{"compound": "SrCuP3", "space_group": "P212121", "system": "(001) surface", "method": "r2SCAN", "valence band maximum below the vacuum level [eV]": 2.93}
{"compound": "Ca3GeN3", "space_group": "R-3", "system": "(3-2-12) facet", "method": "r2SCAN", "valence band maximum below the vacuum level [eV]": 2.93}
{"compound": "GaLuO3", "space_group": "P2_1/c", "system": "(100) facet", "method": "r2SCAN", "valence band maximum below the vacuum level [eV]": 7.39}
{"compound": "Br2Cl5Cs", "space_group": "P-1", "system": "(010) facet", "method": "r2SCAN+rVV10", "valence band maximum below the vacuum level [eV]": 7.16}